First-principles data

[TASK on r²SCAN geometries] cubic BN (F-43m) doped with Se on 1.56% of the N sites (1.3×10²¹ cm⁻³), periodic array of neutral dopants, at the undoped r2SCAN lattice, no spin-orbit coupling (remark: the same calculation in HSE06 missed its lab check): Drude effective mass of the dopant-free host with as many conduction electrons, modelled with rigid bands = 0.397 m_e, unscreened plasma frequency ħω_p (rigid-band model of the undoped host, same electron density) = 2.15 eV
[hybrid DFT (HSE06)] monoclinic HfO2 [P21/c], Lu on Hf's site next to Sc on Hf's site, charge -1, spin 1/2, about C1 symmetry, nucleus: O with 1 Sc at 2.10 Å, 1 Hf at 2.20 Å and 1 Lu at 2.24 Å, with the most spin (remark: this charge is never the stable one): ¹⁷O principal hyperfine coupling constant (smallest in magnitude) = 80.9 MHz, intermediate-magnitude principal value of the ¹⁷O hyperfine tensor = 81.8 MHz, ¹⁷O principal hyperfine coupling constant (largest in magnitude) = -291 MHz, core spin-polarisation contribution to A_iso(¹⁷O) = 105 MHz
[r²SCAN+rVV10] Ta(NtBu)(NEt2)3 adsorbed on hydroxylated β-Ga2O3(010), with 5.8 terminal OH and 5.8 bridging OH per nm², coverage 0.49 per nm², intact (remark: at best metastable, as a reacted form is lower in r2SCAN+rVV10): surface deformation energy = 0.33 eV, adsorbate preparation energy = 1.06 eV, interaction energy between the deformed adsorbate and the deformed surface = -2.83 eV, change in nonlocal dispersion energy on adsorption = -1.24 eV
[r²SCAN+rVV10] bare (111)-oriented Al, band of the symmetric N-C stretch of CH3 bonded to N (4 modes per cell) at the reacting site after the step Hf(NMe2)4 → Hf(NMe2)3* + NMe2*, 1.1 nm² cell (remark: such values missed their lab check in r2SCAN+rVV10; the product may have lower forms): intensity-weighted harmonic frequency ΣI_iω_i/ΣI_i = 962 cm-1, harmonic freq. (deuterated, H → D) = 829 cm-1
[optB88-vdW//rev-vdW-DF2] reaction Ir(C2H4)2(acac)* → Ir(C2H4)2* + acac* on Ir(111) precovered with 6.2 CH3 per nm², 1.61 nm² cell, acac: acetylacetonate (remark: the same calculation in rev-vdW-DF2 missed its lab check on clean surfaces' barriers): activation energy from the adsorbed reactant = 1.77 eV, saddle-point energy with respect to the gaseous reactant = 0.79 eV
[r²SCAN+rVV10 on rev-vdW-DF2 geometries] Co(0001) (clean surface), ordered monolayer of the phosphonic acid C11H26NO3P (R-PO(OH)2 → RPO3H* + ½ H2, R = 11-aminoundecyl), 4.76 molecules per nm², 1 per cell (remark: this kind of calculation missed its lab check; such changes were mostly too negative): ΔΦ = -2.20 eV
[PBE0-D3(BJ)//ωB97X-D3(BJ)] the gas-phase ion-pair formation e⁻ + RuH(iPr-amd)(CO)2 → RuH(iPr-amd)(CO)⁻ + CO⁺ + e⁻, iPr-amd: N,N'-diisopropylacetamidinato (remark: not checked against measurements): 0 K thermochemical threshold energy = 14.96 eV
[DD-r²SCAN] zinc blende InP [F-43m, no. 216], Ti incorporated on the In sublattice, net spin 0 μB at charge +1 and 1 μB at charge 0 (remark: such values missed their lab check): vertical luminescence energy for conduction-band electron capture, initial defect charge +1 = 0.57 eV, vertical absorption energy for exciting an electron from the defect at charge 0 to the conduction band = 0.94 eV, vertical luminescence energy for valence-band hole capture, initial defect charge 0 = 0.54 eV, Franck-Condon photoionization energy for hole release from charge +1 = 0.91 eV